First-principles data

With LAK ΔSCF on r2SCAN geometries, we obtain for a metal with a share of the trapped electrons at interstitial H (charge -1; with two electrons trapped on metals) in amorphous In-Ga oxide (In:Ga = 1:1) (remark: not checked against measurements; a learned potential made the glass; some sites may ionize in a larger cell; some sites aren't minima in HSE06; most sites include a lasting rearrangement of the glass; most sites are probably less stable than at charge +1) a 1σ spread of the In 3d core-level binding-energy shift over 47 sites where that atom is In of 0.26 eV. Calculations on the nearest metal to an H on metal at an O vacancy holding one H (charge +1) in amorphous InZnO_x (In/Zn = 1/1) with LAK ΔSCF on r2SCAN geometries (remark: not checked against measurements; a learned potential made the glass; some sites include a lasting rearrangement of the glass) yield a 1σ spread of the In 3d core-level binding-energy shift over 7 sites where that atom is In of 0.28 eV. With r2SCAN ΔSCF, we obtain for the metal atom (of those within 4 Å) whose 1s level changes most at interstitial H (charge +1) in a-In–Ga–Zn–O with cation ratio In:Ga:Zn = 3:1:1 (remark: not checked against measurements; a learned potential made the glass; some sites aren't minima in HSE06; some sites include a lasting rearrangement of the glass) a 1σ spread of the In 3d core-level binding-energy shift over 22 sites where that atom is In of 0.25 eV. With LAK ΔSCF on r2SCAN geometries, we obtain for a metal with a share of the trapped electrons at an O vacancy holding one H (charge -1; with two electrons trapped on metals) in amorphous InZnO_x (In/Zn = 1/5) (remark: not checked against measurements; a learned potential made the glass; most sites may ionize in a larger cell; some sites include a lasting rearrangement of the glass; most sites are probably less stable than at charge +1) a 1σ spread of the In 3d core-level binding-energy shift over 10 sites where that atom is In of 0.13 eV and a 1σ spread of the Zn 2p core-level binding-energy shift over 22 sites where that atom is Zn of 0.35 eV.